DFT results

wurtzite aluminum nitride, Li_Al–O_N pair, charge 0, spin 1/2, about Cs symmetry, nucleus: Li with 3 N at 1.92 to 2.35 Å and 1 O at 2.03 Å, part of the defect, 2.35 Å from the atom with the most spin by hybrid DFT (HSE06) => isotropic ⁷Li hyperfine coupling a -8.11 MHz, axial ⁷Li hyperfine coupling b (A∥ = a + 2b) 2.70 MHz, net spin on the atom (in its Voronoi cell) 0.023 electrons, net s spin on the atom (in its PAW sphere) -0.001 electrons, net p spin on the atom (in its PAW sphere) 0.002 electrons